DFT results

Task: estimate the B2GP-PLYP-D3(BJ)//ωB97X-D3(BJ) result for the gas-phase dissociative electron attachment e⁻ + BMeBr2 → BBr2 + CH3⁻ (remark: not checked against measurements).
Answer: thermochemical threshold energy at 0 K 4.44 eV

Task: estimate the PBE0-D3(BJ)//ωB97X-D3(BJ) result for the gas-phase ion-pair formation e⁻ + MoHCl → MoCl⁺ + H⁻ + e⁻ (remark: not checked against measurements).
Answer: thermochemical threshold energy at 0 K 9.92 eV

Q: What does r²SCAN-D4//ωB97X-D3(BJ) give for dissociative electron attachment to gas-phase NiHI yielding I⁻ and NiH (remark: not checked against measurements; an electronic state is unsure)?
A: The thermochemical threshold energy at 0 K is -0.42 eV.

Q: What does ωB97M-V//ωB97X-D3(BJ) give for the gas-phase ion-pair formation e⁻ + AlH(OSiH3) → Al(OSiH3)⁺ + H⁻ + e⁻ (remark: not checked against measurements)?
A: The thermochemical threshold energy at 0 K is 9.51 eV.

Task: estimate the PBE0-D3(BJ)//ωB97X-D3(BJ) result for the gas-phase dissociative ionization e⁻ + Zn(OH)(acac) → Zn(OH)⁺ + acac + 2 e⁻ (acac: acetylacetonato) (remark: not checked against measurements).
Answer: thermochemical threshold energy at 0 K 12.71 eV

Task: estimate the CCSD(T)//ωB97X-D3(BJ) result for the gas-phase ion-pair formation e⁻ + SiMe2Cl → SiMeCl⁺ + CH3⁻ + e⁻ (remark: not checked against measurements).
Answer: thermochemical threshold energy at 0 K 10.93 eV

Q: What does B2GP-PLYP-D3(BJ)//ωB97X-D3(BJ) give for the gas-phase dissociative electron attachment e⁻ + Y(OMe)2 → Y(OMe) + OCH3⁻ (remark: not checked against measurements)?
A: The thermochemical threshold energy at 0 K is 2.94 eV.

Q: What does CCSD(T)//ωB97X-D3(BJ) give for the gas-phase dissociative ionization e⁻ + PtOCl → PtCl + O⁺ + 2 e⁻ (remark: not checked against measurements; a large triples correction; a ground state's spin is unsure)?
A: The thermochemical threshold energy at 0 K is 17.58 eV.

Q: What does r²SCAN-D4//ωB97X-D3(BJ) give for the gas-phase dissociative electron attachment e⁻ + AlF3(thf) → AlF3⁻ + THF (thf: tetrahydrofuran) (remark: not checked against measurements)?
A: The thermochemical threshold energy at 0 K is 0.63 eV.

Q: What does ωB97M-V//ωB97X-D3(BJ) give for the gas-phase reaction e + GaH(OH)₂ → Ga(OH)₂ + H⁺ + 2e (remark: not checked against measurements)?
A: The thermochemical threshold energy at 0 K is 16.82 eV.

Task: estimate the ωB97M-V//ωB97X-D3(BJ) result for the gas-phase dissociative ionization e⁻ + Mo(O)EtCl → MoOCl⁺ + C2H5 + 2 e⁻ (remark: not checked against measurements; a ground state's spin is unsure).
Answer: thermochemical threshold energy at 0 K 10.92 eV

Task: estimate the B2GP-PLYP-D3(BJ)//ωB97X-D3(BJ) result for the gas-phase dissociative ionization e⁻ + BH3(thf) → BH2(thf)⁺ + H + 2 e⁻ (thf: tetrahydrofuran) (remark: not checked against measurements).
Answer: thermochemical threshold energy at 0 K 8.81 eV

Q: What does PBE0-D3(BJ)//ωB97X-D3(BJ) give for the gas-phase dissociative electron attachment e⁻ + SiH3(hfac) → SiH3⁻ + hfac (hfac: hexafluoroacetylacetonato) (remark: not checked against measurements)?
A: The thermochemical threshold energy at 0 K is 2.63 eV.

Q: What does B2GP-PLYP-D3(BJ)//ωB97X-D3(BJ) give for the gas-phase dissociative ionization e⁻ + Hdmamp → dmamp⁺ (rearranged) + H + 2 e⁻ (parent molecule: 1-dimethylamino-2-methyl-2-propanol, dmamp: 1-dimethylamino-2-methyl-2-propoxyl radical) (remark: this method's mean absolute error is over its lab check's limit)?
A: The thermochemical threshold energy at 0 K is 9.00 eV.

Task: estimate the r²SCAN-D4//ωB97X-D3(BJ) result for the gas-phase ion-pair formation e⁻ + c-C4F7 → C4F6⁺ (SMILES FC1(F)[C]C(F)(F)C1(F)F) (rearranged) + F⁻ + e⁻ (parent molecule: heptafluorocyclobutyl radical) (remark: not checked against measurements).
Answer: thermochemical threshold energy at 0 K 8.57 eV

Q: What does ωB97M-V//ωB97X-D3(BJ) give for the electron-attachment-induced fragmentation of vapor-phase IrOF₄ into IrF₄⁻ and neutral O (remark: not checked against measurements)?
A: The thermochemical threshold energy at 0 K is -1.88 eV.

Task: estimate the B2GP-PLYP-D3(BJ)//ωB97X-D3(BJ) result for the polar dissociation of gaseous AlCl₂(OSiH₃) under electron impact (negative ion: AlCl₂⁻, positive ion: rearranged SiH₃O⁺) (remark: not checked against measurements).
Answer: thermochemical threshold energy at 0 K 9.61 eV

Task: estimate the PBE0-D3(BJ)//ωB97X-D3(BJ) result for the gas-phase ion-pair formation e⁻ + AlF3(thf) → AlF2(thf)⁺ + F⁻ + e⁻ (thf: tetrahydrofuran) (remark: not checked against measurements).
Answer: thermochemical threshold energy at 0 K 9.52 eV

Task: estimate the B2GP-PLYP-D3(BJ)//ωB97X-D3(BJ) result for the gas-phase dissociative electron attachment e⁻ + InMe(OSiMe3) → In(OSiMe3) + CH3⁻ (remark: not checked against measurements).
Answer: thermochemical threshold energy at 0 K 0.50 eV

Task: estimate the ωB97M-V//ωB97X-D3(BJ) result for the electron-induced cleavage of a free AlCl₃(AsH₃) molecule into neutral AlCl₃, the AsH₃⁺ fragment ion and 2 outgoing electrons (remark: not checked against measurements).
Answer: thermochemical threshold energy at 0 K 10.31 eV

Task: estimate the PBE0-D3(BJ)//ωB97X-D3(BJ) result for the electron-impact fragmentation of TiFCl₂ gas into the cation TiFCl⁺ and the atomic anion Cl⁻ (remark: not checked against measurements; an electronic state is unsure).
Answer: thermochemical threshold energy at 0 K 9.08 eV

Q: What does ωB97M-V//ωB97X-D3(BJ) give for the gas-phase dissociative electron attachment e⁻ + Ti(OMe)4(OH2) → Ti(OMe)3(OH2)⁻ (as loosely held pieces) + OCH3 (remark: not checked against measurements; a ground state's spin is unsure)?
A: The thermochemical threshold energy at 0 K is 3.61 eV.

Task: estimate the CCSD(T)//ωB97X-D3(BJ) result for dissociative electron attachment to gas-phase CuHCl yielding Cl⁻ and CuH (remark: not checked against measurements).
Answer: thermochemical threshold energy at 0 K -1.14 eV

Q: What does B2GP-PLYP-D3(BJ)//ωB97X-D3(BJ) give for the gas-phase reaction e + CaF₂ → CaF + F⁺ + 2e (remark: not checked against measurements)?
A: The thermochemical threshold energy at 0 K is 23.30 eV.

Task: estimate the PBE0-D3(BJ)//ωB97X-D3(BJ) result for the gas-phase dissociative ionization e⁻ + Rh(acac)(cod) → Rh(cod)⁺ + acac + 2 e⁻ (acac: acetylacetonato, cod: 1,5-cyclooctadiene) (remark: not checked against measurements).
Answer: thermochemical threshold energy at 0 K 10.14 eV

Q: What does ωB97M-V//ωB97X-D3(BJ) give for the gas-phase ion-pair formation e⁻ + CFBr2I → CFBrI⁺ + Br⁻ + e⁻ (remark: not checked against measurements)?
A: The thermochemical threshold energy at 0 K is 7.00 eV.

Task: estimate the ωB97M-V//ωB97X-D3(BJ) result for the gas-phase ion-pair formation e⁻ + SiMe3F → SiMe3⁺ + F⁻ + e⁻ (remark: not checked against measurements).
Answer: thermochemical threshold energy at 0 K 9.64 eV

Q: What does B2GP-PLYP-D3(BJ)//ωB97X-D3(BJ) give for the gas-phase reaction e + CH₃I → CH₂I + H⁺ + 2e (remark: this method's mean absolute error is over its lab check's limit)?
A: The thermochemical threshold energy at 0 K is 17.79 eV.

Task: estimate the PBE0-D3(BJ)//ωB97X-D3(BJ) result for the gas-phase dissociative electron attachment e⁻ + Pt(MeCp)Me → PtMe⁻ + MeCp (remark: not checked against measurements; a ground state's spin is unsure).
Answer: thermochemical threshold energy at 0 K 1.02 eV

Q: What does B2GP-PLYP-D3(BJ)//ωB97X-D3(BJ) give for the gas-phase dissociative ionization e⁻ + GaMe3(PH3) → GaMe2(PH3) + CH3⁺ + 2 e⁻ (remark: not checked against measurements)?
A: The thermochemical threshold energy at 0 K is 12.98 eV.

Task: estimate the r²SCAN-D4//ωB97X-D3(BJ) result for the electron-impact fragmentation of SiH₂BrI gas into the cation SiH₂Br⁺ and the atomic anion I⁻ (remark: not checked against measurements).
Answer: thermochemical threshold energy at 0 K 7.97 eV

Task: estimate the PBE0-D3(BJ)//ωB97X-D3(BJ) result for the gas-phase dissociative electron attachment e⁻ + RhI(CO)2 → Rh(CO)2⁻ + I (remark: not checked against measurements).
Answer: thermochemical threshold energy at 0 K 0.65 eV